First-principles data

| compound | symmetry | system | method | remark | formation energy [eV] |
|---|---|---|---|---|---|
| AlN | - | neutral N vacancy, under -1.5% of biaxial strain in the (0001) plane, 36-atom cell, N-rich | DFT-PBE | doubtful | 5.78 |
| cubic Mg2Sn | - | neutral Sn-on-Mg antisite, 24-atom cell, Sn-rich | PET-OMat-S (machine-learned potential) | - | 0.65 |
| orthorhombic W2MoSi6 | Fmmm, #69 | neutral C interstitial, 27-atom cell, from the pure elements | DFT-PBE | - | 4.40 |
| rhombohedral Cs4HgCdTe2 | R-3m, #166 | neutral Hg-on-Cd antisite, under -2% of biaxial strain in the (0001) plane ({111} on the underlying cubic axes), 32-atom cell, from the pure elements | DFT-PBE | - | -0.58 |
| In2SbAs | P-4m2 | neutral In vacancy, 32-atom cell, from the pure elements | DFT (LDA) | doubtful: it includes the strain energy of another functional's geometry | 2.46 |
| monoclinic Cd2ZnSe2Te | Cm, #8 | neutral Se vacancy (next to 2 Cd and 2 Zn), 36-atom cell, from the pure elements | DFT-PBEsol | - | 2.64 |
| monoclinic BiSbTe3 | C2/m, #12 | neutral Bi vacancy, 30-atom cell, from the pure elements | PET-OMat-S (machine-learned potential) | doubtful: it includes the strain energy of another functional's geometry | 1.39 |
| monoclinic SiGe | C2/m, #12 | neutral Ge vacancy (site 2 of 3), 36-atom cell, Ge-rich | WC | doubtful: it includes the strain energy of another functional's geometry | 3.01 |